When Ti2Ir3Zn2 in C2/m is calculated with r2SCAN, the single-crystal elastic constant C46 is 26.4 GPa.
We ran r2SCAN+U on Sr2Fe2(PO4)3F2 in P-1, No. 2 and found that its single-crystal elastic constant C45 is -5.0 GPa, its single-crystal elastic constant C46 is 3.2 GPa and its single-crystal elastic constant C56 is 14.1 GPa.